First-principles data

- hydroxylated (0001) surface of α-Al₂O₃ with a bridging OH density of 15.3 nm⁻², Cl atom (in Cl2Zr; bonded to Zr; accepting an H bond from O) of the adsorbed product of the step O-H* + O-ZrCl3* → (O)2ZrCl2* + HCl (earlier: ZrCl4 binds at O-H and loses Cl as HCl), adsorbed at a surface density of 0.73 × 10¹⁴ per cm²: PBEsol ΔSCF on r²SCAN+rVV10 geometries (remark: not checked against measurements; the product may have lower forms) Cl 2p3/2 XPS chemical shift referenced to the Cl atom bonded to Zr in the free ZrCl₄ molecule -3.28 eV
- near-interface N-Ga3 dangling bond for Al₂O₃ on GaN(0001), 1.3 Å deep in GaN, interface 2, N-face (0001̄) GaN/Al₂O₃: HISS (remark: one site in one model; the same calculation in HSE06 failed its lab check on Si and SiC) E(0/-1) − EV, with EV of GaN 1.79 eV
- vapor-phase SnH₂(AsH₃) splitting into neutral SnH₂ and AsH₃ fragments: ωB97M-V//ωB97X-D3(BJ) (remark: not checked against measurements) BDE at 0 K 0.45 eV
- threefold-coordinated Si atom with one dangling bond and three Si neighbours, near the interface between Al₂O₃ and Si(001), 0.9 Å into the Si from interface 1, the upper (001) face of Si against Al2O3, total charge 0, reaction: Si-H → bare Si + H in a nearby bond: RPBE + transition-state theory with a kT/h prefactor (remark: one path at one site in one model; the products have a lower arrangement; the same calculation in HSE06 missed its lab check) log10 of the ZPE-corrected reverse rate constant in s⁻¹ at 125 °C 9.7, log10 of the ZPE-corrected reverse rate constant in s⁻¹ at 400 °C 11.2
- RuSi(110) (CsCl prototype, Ru/Si termination) with Ag on one Si site 4.2 Å deep: BEEF-vdW on rescaled rev-vdW-DF2 geometries (remark: the same calculation in rev-vdW-DF2 missed its lab check on pure metals) E_f(Ag_Si) with respect to solid Ag and Si 2.94 eV
- amorphous SiO2 with 4.1 OH per nm², tetrakis(dimethylamido)hafnium adsorbed on a full inhibitor layer of dichlorodimethylsilane (bound by SiMe2Cl2 + H* → SiC2H6Cl* + HCl; 2.8 per nm²), less one molecule per cell,, 1.45 nm² cell: r²SCAN+rVV10 (remark: not checked against measurements; one patch of a glass that a learned potential made; the slab has a lower form) E_ads of the molecule (negative = bound) -0.81 eV
- TaC (tantalum carbide) (Fm3̄m, No. 225), hydrogen atoms randomly occupying carbon lattice sites, c = 2.9/100 per lattice site, or 6% relative to C sites only: r²SCAN on PBEsol geometries estimated relative weight of Ta states in the Fermi-level PDOS 86 %, estimated relative weight of C states in the Fermi-level PDOS 14 %, estimated relative weight of H states in the Fermi-level PDOS 0.0 %
- (1 0 1̄)/(3̄ 3 2̄) asymmetric GB (θ = 83°) of MoSi₂ (C11b): r²SCAN + Landauer transport (remark: this method missed its lab check on pure metals' clean boundaries; sensitive to the cell, as the crystal has few channels) resistance-area product 36.6 fΩ m², 1 − T̄ for electrons incident from the (1 0 1̄) grain (T̄ = mean transmission probability) 82.3 %, 1 − T̄ for electrons incident from the (3̄ 3 2̄) grain (T̄ = mean transmission probability) 81.1 %, areal Landauer conductance 0.02231 ×10¹⁵ S/m²
- CaRhIn₄ (Pmma, No. 51), r2SCAN-relaxed structure, b < c < a: r²SCAN ballistic conductance per unit area across the (001) plane 0.214 ×10¹⁵ S/m², ballistic conductance per unit area across the (100) plane 0.208 ×10¹⁵ S/m², ballistic conductance per unit area across the (010) plane 0.318 ×10¹⁵ S/m², ballistic conductance per unit area across the (110) plane 0.300 ×10¹⁵ S/m², ballistic conductance per unit area across the (101) plane 0.223 ×10¹⁵ S/m², ballistic conductance per unit area across the (011) plane 0.306 ×10¹⁵ S/m²
- clean copper (111) surface, reaction HfCl4 → HfCl3* + Cl* at a full inhibitor layer of butanethiol (bound by BuSH → C4H9S* + ½ H2; 6.1 per nm²), A = 1.48 nm², P = 10 Pa: transition-state theory on r²SCAN+rVV10 (remark: not checked against measurements; a higher saddle may lie on the way; a product has no bond to the surface, and might desorb; an inhibitor lifts off the surface, over an unknown barrier; includes a rearrangement of the surface; the inhibitors move aside, over an unknown barrier; with estimated vibrations) log10 of the backward rate constant (s⁻¹) at 250 °C -2.6
- InGaZnO₄ (amorphous), Ga atom (bonded to 4 O at 1.81 to 1.87 Å) (the higher in coupling of 2 such), defect-free, melt-quenched sample 4: r²SCAN with semicore states (remark: such values missed their lab check; a learned potential made the glass) C_Q(⁷¹Ga) 18.4 MHz
- ZrO₂:C (3.12 cat%) in the monoclinic P21/c phase, zero external stress, random alloy modelled by one Zr₃₁CO₆₄ SQS: r²SCAN+rVV10 average QTAIM atomic charge of C 2.39 e, average QTAIM atomic charge of Zr 2.68 e, average QTAIM atomic charge of O -1.34 e